Computed values

| crystal | system | method | remark | adsorption energy relative to that on the clean surface (positive = destabilized) [eV] |
|---|---|---|---|---|
| CHOH(ads) on O-precovered Ru(0001) with an O areal density of 5.9 × 10^14 cm⁻² | A = 1.02 nm² | optB88-vdW//rev-vdW-DF2 | the same calculation in rev-vdW-DF2 missed its lab check on clean surfaces; an adsorbed state may be short-lived | 0.03 |